Calculated properties

SrNiCuSi (R3m) by SevenNet-l3i5 (machine-learned potential) → E_f -0.41 eV atom⁻¹
TaPtS2Te2 (P3m1) by rev-vdW-DF2 → E_f -0.49 eV atom⁻¹
PtCuSc3 (P2/m) by HSE06 hybrid DFT → E_f -0.66 eV atom⁻¹
GeNbF6 (Fm-3m) by SOGGA → E_f -2.52 eV atom⁻¹